Computed values

Within r2SCAN+rVV10 with HSE06 band edges, a Sb-for-Pb substitution in rock-salt PbSe (#225) (growth conditions chosen to minimise the dopant's formation energy, chemical potentials of 0 eV (Sb) and -0.85 eV (Pb) referenced to the elements) (remark: not checked against measurements) is found to have a formation energy with Fermi level at valence band top (charge +1) of -0.10 eV and a formation energy with Fermi level in mid gap of 0.27 eV.

Within r2SCAN+rVV10//rev-vdW-DF2, NbF₅* → NbF₄* + F* on H-precovered, Si-terminated NbSi₂(101̄2) (9.8 H/nm²) (A = 1.53 nm²) (remark: the same calculation in rev-vdW-DF2 missed its lab check on clean surfaces' barriers; it may split as it lands; the layer rearranges into a higher form than its reference, and a lower one may exist) is found to have an activation barrier from the adsorbed reactant of 0.39 eV.

An O atom (neighbours Ga at 1.81 Å (which has 4 O), Ga at 2.03 Å (6 O), In at 2.20 Å (5 O)) in amorphous In-Ga oxide (In:Ga = 1:5) (defect-free, quenched sample 1, 1 eV broadening, energy scale calibrated to ZnO's measured peak) was studied in r2SCAN with a full core hole (remark: such values missed their lab check; a learned potential made the glass), where its onset of the O K-edge absorption (where the cross-section reaches 0.25 Mb) equals 531.94 eV, its centroid of the O K-edge absorption (over 528 to 548 eV) equals 538.66 eV, its peak energy of the O K-edge absorption (1st of 3 peaks) equals 535.0 eV, its peak energy of the O K-edge absorption (2nd of 3 peaks) equals 539.1 eV and its peak energy of the O K-edge absorption (3rd of 3 peaks) equals 543.3 eV.

Within harmonic transition-state theory on RPBE//rev-vdW-DF2, the reaction Ru(EtCp)(dmpd)* + O* → Ru(EtCp)* + CH3C(CH2)CHC(CH2)(CH3)O* on Ru(10-15) (dmpd: 2,4-dimethylpentadienyl) (remark: an adsorbate's ring lies on the surface, and has nearly left its metal; the saddle is only one stage's, and another may be higher; a lower path, on which other bonds change too, may exist; the barrier may be far too high, as the path may not begin at the reactant's lowest pose; DFT didn't follow the whole path) is found to have a log10 of the backward rate constant in s⁻¹ (300 °C, per site at unit coverages) of -21.7.

Within PBEsol ΔSCF on r2SCAN+rVV10 geometries, a surface Si atom (bonded to 3 N, and to F of the adsorbate; 0.4 Å below the adsorbate-free surface's top heavy atom) beside reacted BF3 (split into BF2 (on N and Si) and F (on Si)) on clean β-Si₃N₄(0001) surface (surface coverage 0.67 nm⁻²) (remark: its lab check passed, but had no case like this; the surface is metastable, as it has a lower form; other products may be lower) is found to have a core-level Si 2p3/2 binding energy (from the vacuum level of the adsorbate-free surface, calibrated to one measured line) of 107.51 eV and a core-level Si 2p3/2 binding-energy shift (relative to the substrate's own line) of 0.79 eV.

gaseous TiCl2(OH) (name: dichloro(hydroxo)titanium) was studied in binary-encounter-Bethe (BEB) theory on G0W0 levels//ωB97X-D3(BJ) (remark: not checked against measurements), where its total electron-impact ionization cross section at 10 eV equals 0.0339 Å², its total electron-impact ionization cross section at 12 eV equals 0.152 Å², its total electron-impact ionization cross section at 15 eV equals 1.89 Å², its total electron-impact ionization cross section at 20 eV equals 4.87 Å², its total electron-impact ionization cross section at 30 eV equals 8.73 Å² and its total electron-impact ionization cross section at 50 eV equals 11.8 Å².

gaseous Cu(acac)(NMe3) (name: (acetylacetonato)(trimethylamine)copper) was studied in ωB97X-D3(BJ), where its Hirshfeld charge on the Cu atom equals 0.30 e, its Hirshfeld charge on the acetylacetonato ligand equals -0.48 e and its Hirshfeld charge on the trimethylamine ligand equals 0.18 e.

Within DFT-HSE06, Sc on Hf's site next to Ti on Hf's site in HfO2 (Pca21) (charge 0, spin 1/2, about C1 symmetry, nucleus: O with 3 Hf at 2.13 to 2.21 Å and 1 Ti at 2.28 Å, 2.61 Å from the atom with the most spin) (remark: a lower, rearranged state exists; the electron may be partly the host's own) is found to have an isotropic ¹⁷O hyperfine coupling a of -9.60 MHz, an axial ¹⁷O hyperfine coupling b (A∥ = a + 2b) of -6.76 MHz, a quadrupole coupling eQVzz/h of ¹⁷O of -2.42 MHz, a field-gradient asymmetry η of 0.37, a net spin on the atom (in its Voronoi cell) of 0.037 electrons and a net s spin on the atom (in its PAW sphere) of 0.001 electrons.

Re adatom on a free-standing 1H-MoTe₂ monolayer containing a single top-layer Te vacancy was studied in HSE06+rVV10 on r2SCAN+rVV10 geometries (remark: not checked against measurements; the top is a crossing of two electronic states; from below, a trap on the path costs more to leave; assumes that the spin changes freely), where its barrier to pass through the sheet from where it lands (from above) equals 4.51 eV and its barrier to pass through the sheet from where it lands (from below) equals 0.23 eV.

Within r2SCAN+rVV10, a near-interface oxygen interstitial in a-HfO₂/ML-WS₂ (0.1 Å into the monolayer WS2 from interface 1, bonded to 1 S at charge 0, bonded to 1 H + 1 Hf at charge -2, Fermi level at the VBM of monolayer WS2, against O2 molecules) (remark: one site in one model; not checked against measurements) is found to have a formation energy (charge 0) of -0.81 eV.

Within r2SCAN ΔSCF on r2SCAN+rVV10 geometries, an O atom (in a molecule with no bond to the surface; bonded to H and C; donating an H bond to O) of intact adsorbed tBuCOOH on low-cristobalite SiO₂ (101) facet carrying trimethylsilyloxy groups at 2.4/nm² and OH at 2.4/nm² (surface coverage 0.61 nm⁻²) (remark: not checked against measurements; one of several forms of this termination; at best metastable, as a reacted form is lower) is found to have a core-level O 1s binding-energy shift (relative to O bonded to H and C in gaseous tBuCOOH) of -1.36 eV, an initial-state part of the O 1s shift (relative to O bonded to H and C in gaseous tBuCOOH) of -0.23 eV and a final-state (screening) part of the O 1s shift (relative to O bonded to H and C in gaseous tBuCOOH) of -1.13 eV.

a cluster of 6 Mg atoms on a MoSe₂ monolayer (lowest-energy isomer identified, without surface reaction) was studied in r2SCAN+rVV10 (remark: this method missed its lab check; a larger cell may hold a lower, longer shape; rests on an intact structure that is metastable against reacting with the surface), where its binding energy per atom against isolated adatoms (positive if bound) equals 0.46 eV, its energy to detach one atom as an isolated adatom equals 0.50 eV, its energy per atom relative to the bulk metal equals 0.93 eV, its binding energy per atom against free atoms (positive if bound) equals 0.89 eV, its energy to split into adsorbed clusters of 4 and 2 atoms equals 0.84 eV and its energy to split into adsorbed clusters of 3 and 3 atoms equals 0.65 eV.

Within r2SCAN on HSE06 geometries, an Au-for-Al substitution in wurtzite AlN (#186) (charge +2, spin 1, about C3v symmetry, nucleus: Al with 4 N at 1.86 to 1.92 Å, 1.92 Å from the atom with the most spin, mean of 3 alike) (remark: the sign means little, as η is near 1) is found to have a quadrupole coupling eQVzz/h of ²⁷Al of 6.78 MHz.

Within DFT-r2SCAN, the oxygen-vacancy–nitrogen complex near the interface of o-Hf₀.₅Zr₀.₅O₂(100) grown on a-SiO₂ (0.3 Å from interface 1, on the orthorhombic Hf₀.₅Zr₀.₅O₂ side) (remark: one site in one model; the passivant doesn't stay bonded at the defect; includes a wider rearrangement of the stack; its depth differs with its charge; not checked against measurements) is found to have a binding energy (positive if bound) relative to a free N atom (Fermi level at the VBM of orthorhombic Hf0.5Zr0.5O2) of 5.27 eV.

the reaction Mo(CH2CHCH2)Cp(CO)2* → Mo(cyclo[CCHCHCHCH])(CH2CHCH2)(CO)2* + H* on Mo(321) precovered with 1.8 (Cp) per nm² (A = 1.67 nm²) was studied in optB88-vdW//rev-vdW-DF2 (remark: the same calculation in rev-vdW-DF2 missed its lab check on clean surfaces' barriers; an adsorbate's ring lies on the surface, and has nearly left its metal; it may split as it lands), where its activation barrier from the adsorbed reactant equals 1.07 eV.

Within ωB97M-V/C-PCM//B3LYP-D4, HF₂⁻-mediated Hf–O bond breaking with NH₄⁺ participation in the HfO₂ model compound Hf(OH)₃-OHf(OH)₃ in water (via initial addition of the incoming ligand to the metal, 1 M etchant as a preformed complex, 3 added explicit waters) (remark: this method missed its lab check; the metal has fewer neighbors than in many solids, so may react far more easily than its film; the metal may hold too few waters; ωB97M-V's barriers on metals are below measured ones; forms with a further bridge, which can be much lower, were left out) is found to have a Gibbs energy barrier at 25 °C (largest rise from the reactants or any minimum reached first) of 53.6 kJ/mol and a log10 of the Eyring rate per bond in s⁻¹ (25 °C, 1 mol/L of preassociated etchant) of 3.4.

Within harmonic transition-state theory on r2SCAN+rVV10//rev-vdW-DF2, the reaction Al(Me-amd)I2* → Al(Me-amd)I* + I* on Al-terminated NiAl(100) (Me-amd: N,N'-dimethylacetamidinate) (remark: the same calculation in rev-vdW-DF2 missed its lab check on barriers; close to its periodic image, so may depend on the cell's size; no saddle was found on the path) is found to have a log10 of the backward rate constant in s⁻¹ (300 °C, per site at unit coverages) of 8.7 and a log10 of the reaction probability per collision from the gas (300 °C) of 0.0.

polar orthorhombic (Pca21) ZrO2 with V on 6.25% of the cation sites and N on 3.12% of the anion sites (stress-free, one quasi-random Zr30V2O62N2 cell, single domain, axis 1 the long one and 3 along the polarization as counted from fluorite) was studied in DFT-HSE06 (remark: not checked against measurements), where its piezoelectric constant d31 equals -8.4 pm/V, its piezoelectric constant d32 equals -2.2 pm/V, its piezoelectric constant d15 equals -8.4 pm/V and its piezoelectric constant d24 equals 7.9 pm/V.

A Ga atom (neighbours O at 1.81, 1.88 and 1.90 Å; nearest metal Zn at 2.55 Å; 2.13 Å from the defect) with the most spin in its sphere at an O vacancy holding one H (charge 0; as H on metal; the missing O was bonded to 2 Ga and 1 Zn; nearest metals Zn at 1.6 Å, Ga at 1.9 Å, Ga at 2.1 Å, Zn at 3.1 Å and Zn at 3.5 Å) in non-crystalline Ga-Zn oxide of metal composition Ga:Zn = 1:2 was studied in HSE06 on r2SCAN geometries (remark: a learned potential made the glass; this form is never the stable one in HSE06), where its net s spin on the atom (in its PAW sphere) equals 0.111 electrons, its net p spin on the atom (in its PAW sphere) equals 0.127 electrons and its net d spin on the atom (in its PAW sphere) equals 0.016 electrons.

A Nb-for-Zn substitution in sphalerite TeZn was studied in DD-RSH-CAM (remark: spin-orbit coupling matters here, and is left out; less sure for a partly filled d or f shell; a charge may not be stable), where its transition level above valence band (-2/-3) equals 2.80 eV and its transition level below conduction band (-2/-3) equals 0.01 eV.

Within RPBE//rev-vdW-DF2, Ni(cyclo[CCHCHCHCH]) adsorbed on Si-terminated NiSi2(111) precovered with 15.6 Ni per nm² (A = 1.15 nm²) (remark: the same calculation in rev-vdW-DF2 missed its lab check on clean surfaces) is found to have a formation energy (against Ni(s), CH4(g) and H2(g)) of 7.02 eV.

Within r2SCAN+rVV10//rev-vdW-DF2, the reaction Cu(hfac)* → Cu* + hfac* on Al/Cu-terminated θ-CuAl2(101) (hfac: hexafluoroacetylacetonate) (remark: this method puts whole depositions too far uphill; the surface itself rearranges) is found to have a reaction energy (each species adsorbed separately) of -0.02 eV.

Within r2SCAN with semicore states, an O atom (bonded to 2 Ga and 1 Zn at 1.83 to 2.02 Å) in non-crystalline Ga-Zn oxide of metal composition Ga:Zn = 5:1 (no defects, quench #7) (remark: such values missed their lab check; a learned potential made the glass) is found to have a quadrupole coupling C_Q of ¹⁷O of 5.31 MHz.

Within LAK with a full core hole on r2SCAN geometries, an O atom (neighbours Ga at 1.84 Å (which has 5 O), Ga at 1.85 Å (4 O), In at 2.15 Å (6 O)) in non-crystalline In-Ga oxide of metal composition In:Ga = 1:2 (undefected host, quenched structure no. 7, broadening width 1 eV, energies corrected to reproduce the experimental peak in ZnO) (remark: not checked against measurements; a learned potential made the glass) is found to have a peak cross-section of the O K-edge absorption (1st of 3 peaks) of 1.26 Mb, a peak cross-section of the O K-edge absorption (2nd of 3 peaks) of 0.74 Mb and a peak cross-section of the O K-edge absorption (3rd of 3 peaks) of 0.58 Mb.

Within r2SCAN molecular dynamics, the recoil ejection of Zn from the surface of bare amorphous InGaZnO₄ (PKA: Zn with 3 Zn–O bonds to the surface, depth from topmost atom: 1.55 Å, direction: outward normal, cell: 1.16 nm², temperature: 0 K) (remark: not checked against measurements; a learned potential made the glass) is found to have a threshold recoil energy of 11.3 eV and a ratio of the threshold recoil energy to the frozen-atom removal energy of 1.62.

Within r2SCAN+rVV10, the reaction Mg-O + HCl → Mg-Cl + H-O of one molecule with one Mg-O bond in amorphous MgSiO3 (at one 2.35 Å bond picked as typical, with the attacked Mg bonded to 6 O, and the leaving O to 1 Si and 3 Mg at angles of 79°, 113° and 126° to the bond, in the product) (remark: a learned potential made the glass; other bonds change too; the molecule splits at another bond first) is found to have a distance from the attacked Mg to the leaving O of 3.24 Å, a distance from the attacked Mg to the molecule's Cl of 2.53 Å, a distance from the molecule's Cl to the transferred H of 2.67 Å and a distance from the leaving O to the transferred H of 0.97 Å.

An In atom (neighbours O at 2.06, 2.10, 2.14, 2.17 and 2.50 Å; nearest metal In at 3.15 Å; 2.62 Å from the defect) at interstitial H (charge +1; as a hydroxyl; nearest metals Zn at 2.4 Å, In at 2.6 Å, In at 2.7 Å, In at 3.0 Å and In at 3.1 Å) in non-crystalline In-Zn oxide of metal composition In:Zn = 5:1 was studied in HSE06 on r2SCAN geometries (remark: such values missed their lab check, which had only other elements; a learned potential made the glass; the sign means little, as η is near 1), where its quadrupole coupling C_Q of ¹¹⁵In equals 281 MHz and its field-gradient asymmetry η equals 1.

The reaction Si-O + H2 → Si-H + H-O of one molecule with one Si-O bond in amorphous Si₃₀B₈O₇₂ (borosilicate glass, 4 B : 15 Si) (at one 1.63 Å bond picked for a low transition state and for a low product, with the attacked Si bonded to 4 O, and the leaving O to 1 B and 1 Si at an angle of 137° to the bond) was studied in PBE0-D3(BJ) on r2SCAN+rVV10 geometries (remark: barely checked against measurements; the glass is a bond-switching model; probably about 0.2 eV too low, to judge by coupled cluster on molecules), where its transition-state energy (relative to the free gas and the empty glass) equals 2.08 eV and its activation barrier (from the molecule's lowest state beside the bond) equals 2.02 eV.

a vacant O site near the boundary between HfO₂/SiO₂ and a Si₀.₅Ge₀.₅(001) layer constrained to the in-plane Si lattice constant (0.7 Å into the amorphous SiO2 from interface 1, the upper (001) face of Si0.5Ge0.5 against SiO2, total charge 0, reaction: Si-Si + H2O → Si-OH + H-Si) was studied in DFT-r2SCAN (remark: one path at one site in one model; not checked against measurements), where its forward barrier equals 0.81 eV, its reverse barrier equals 2.13 eV and its reaction energy (final less initial state) equals -1.32 eV.

the reaction RhF5* → RhF4* + F* on Si-terminated MnP-type RhSi(011) (axes b < a < c) precovered with 7.6 F per nm² (A = 1.58 nm²) was studied in rev-vdW-DF2 (remark: the surface itself rearranges; the layer rearranges into a higher form than its reference, and a lower one may exist; the search may have missed a lower arrangement of the layer), where its Rh-F distance in the transition state (breaking bond) equals 2.57 Å, its magnitude of the transition state's imaginary frequency (rigid slab) equals 116 cm-1, its net Bader charge on the adsorbate in the transition state equals -1.97 e and its zero-point correction to the forward barrier equals -0.02 eV.

Within RPBE on r2SCAN geometries, a Cd-for-C substitution in cubic CZr (#225) (remark: not checked against measurements) is found to have a solution energy (against bulk Cd and diamond) of 5.03 eV.

Within DFT-r2SCAN, interstitial Co in beta-CSi (in the q = -1 charge state) is found to have a distance from Co to C (the 4 nearest C) of 2.00 Å, a stretching force constant between Co and C (the 4 nearest C) of 10.2 eV/Å², a distance from Co to Si (the 6 nearest Si) of 2.24 Å and a stretching force constant between Co and Si (the 6 nearest Si) of 4.9 eV/Å².